Calculations on the NaBiTe₂ (10-14) surface (space group R-3m, No. 166) with HSE06, as a correction to r2SCAN+rVV10 yield an ionisation energy by HSE06 of 5.18 eV and an electron affinity by HSE06 at the most stable face of 3.50 eV.

Calculations on the ilmenite-type ZnGeO₃ (0001) surface (space group R-3, No. 148) with HSE06, as a correction to r2SCAN+rVV10 yield an ionisation energy by HSE06 of 7.50 eV and an electron affinity by HSE06 of 3.01 eV.

With HSE06, as a correction to r2SCAN+rVV10, we obtain for the (100) surface of CrAsO4 (space group Pnma) (remark: about 1.4 eV more on a face of like energy; a learned potential puts a cut that couldn't be used 0.24 J/m² lower) an ionisation energy by HSE06 of 7.16 eV and an electron affinity by HSE06 at the most stable face of 2.86 eV.

Calculations on the GeSiS₃ (100) surface (space group P2₁/c, No. 14) with HSE06, as a correction to r2SCAN+rVV10 yield an ionisation energy by HSE06 of 6.36 eV and an electron affinity by HSE06 at the most stable face of 3.46 eV.

With HSE06, as a correction to r2SCAN, we obtain for the (410) surface of BaCd(SeO3)2 (space group Pnma) (remark: about 0.6 eV less on a face of like energy) an ionisation energy by HSE06 of 7.28 eV and an electron affinity by HSE06 of 2.65 eV.

With HSE06, as a correction to r2SCAN+rVV10, we obtain for the Hg₃BeTe₄ (001) surface (space group I-42m, No. 121) (against: water) (remark: about 0.5 eV more on a face of like energy) an ionisation energy by HSE06 of 5.01 eV and an electron affinity by HSE06 of 4.00 eV.

With HSE06, as a correction to r2SCAN+rVV10, we obtain for the Rb₃SbSe₃ (100) surface (space group P2₁3, No. 198) (remark: about 0.7 eV more on a face of like energy) an ionisation energy by HSE06 of 4.45 eV and an electron affinity by HSE06 of 1.32 eV.

Calculations on the DyBr₂Cl (001) surface (space group C2/m, No. 12) with HSE06, as a correction to r2SCAN+rVV10 (remark: 4f levels left out) yield an ionisation energy by HSE06 of 8.17 eV and an electron affinity by HSE06 at the most stable face of 3.21 eV.